low-density a-InGaZnO<sub>4</sub> (ρ = 5.24 g/cm³), O atom (bonded to 1 In, 1 Ga and 1 Zn; 2.88 Å from the defect) at an O vacancy holding one H (charge -1; as H on metal; the missing O was bonded to 1 In, 1 Ga and 1 Zn; nearest metals Ga at 1.7 Å, Zn at 1.9 Å, Zn at 2.9 Å, In at 3.2 Å and In at 3.6 Å) by LAK on r2SCAN geometries (remark: such values missed their lab check; a learned potential made the glass; it may ionize in a larger cell; metals trap two of the electrons, and in HSE06 such forms are almost never as stable as charge +1) -> ¹⁷O quadrupole coupling constant (C_Q) 4.72 MHz
baddeleyite (zirconium dioxide), Li atom occupying a Zr lattice site (Li<sub>Zr</sub>), net spin 1 μB at charge -2 and 0 μB at charge -3 by DFT-r2SCAN (remark: one charge is never the lowest (negative U); from an extrapolated curve; such values missed their lab check) -> Franck–Condon energy E<sub>FC</sub> in final charge state -2, from the ground-state geometry of initial charge state -3 0.80 eV, Huang–Rhys factor in charge state -2, starting from the geometry of charge state -3 18
P2 adsorbed at the (011) face of IrSi with Si termination (axis convention b < a < c) by rev-vdW-DF2 (remark: this method missed its lab check) -> energy of formation from PH<sub>3</sub>(g) and H<sub>2</sub>(g) -2.15 eV
perovskite-phase SrTiO<sub>3</sub> with La occupying 1 of the Sr sites and Al occupying 1 of the Ti sites in 4 formula units, lowest arrangement found, (001) film at -1% biaxial strain, space group P2, pseudocubic axes a ≤ b, single domain at 0 K and fixed strain by r2SCAN+rVV10 with PBEsol's Born charges and ε∞ (remark: this method missed its lab check; for one orientation of the dopants; omits the quantum motion that keeps real SrTiO3 non-polar) -> cross-plane relative permittivity ε<sub>r</sub> from the D–E chord between ±1 MV/cm 66.2, out-of-plane polarization change ΔP<sub>⊥</sub> under a field of 1 MV/cm applied in the stiffer sense 5.76 μC/cm², energy stored per unit volume at a through-thickness field of 1 MV/cm of the stiffer polarity 2.79 J/cm³
Cl-terminated Si(001)-(2×1), neutral Sn atom on Si's site, 2.36 nm² cell by r2SCAN+rVV10 -> bond-averaged d(Sn–host) for Sn in the surface atomic layer 2.59 Å, mean Sn–host bond distance with Sn in the 2nd atomic layer 2.56 Å, mean length of the Sn atom's bonds to the host (in the third atomic layer (between the dimer rows)) 2.55 Å, mean length of the Sn atom's bonds to the host (in the third atomic layer (under a dimer row)) 2.54 Å, mean length of the Sn atom's bonds to the host (in the fourth atomic layer (between the dimer rows)) 2.55 Å, mean length of the Sn atom's bonds to the host (in the fourth atomic layer (under a dimer row)) 2.52 Å
gaseous CrOCl3⁻, triplet, anion of: trichlorooxochromium by ωB97X-D3(BJ) -> distance between Cr and O 1.542 Å, Cr–Cl interatomic distance (central atom to ligand) 2.225 Å, Cl-Cr-Cl bond angle 106 °, Cl–Cr–O interatomic angle 113 °
rocksalt MgO with 4 Mg replaced by Be in a supercell of 16 formula units, one quasi-random cell, (001) film at +1% biaxial strain, space group P1, pseudocubic axes a ≤ b by r2SCAN+rVV10 (remark: not checked against measurements) -> unit-cell dimension a 4.184 Å, b-axis lattice constant 4.192 Å, lattice constant c 4.149 Å, cell volume divided by the number of formula units 18.18 Å³, greatest deviation of any interaxial angle from 90° 1.5 °
ordered Si<sub>0.5</sub>Ge<sub>0.5</sub> (space group F-43m), primary knock-on silicon atom, bonded to 4 Ge, 144-atom cell at 0 K, kicked about 3° off [100], 53° from pointing at a bonded neighbour, on a line that passes 1.8 Å from the Ge atom 4.2 Å ahead, one trajectory after a recoil of 18.8 eV by r2SCAN molecular dynamics -> excess potential energy over the defect-free crystal at t = 36.44 fs 10.08 eV, excess potential energy over the defect-free crystal at t = 55.5 fs 11.61 eV, excess potential energy over the defect-free crystal at t = 82.8 fs 12.83 eV, excess potential energy over the defect-free crystal at t = 122.29 fs 15.38 eV, excess potential energy over the defect-free crystal at t = 187.2 fs 13.87 eV, excess potential energy over the defect-free crystal at t = 277.9 fs 13.71 eV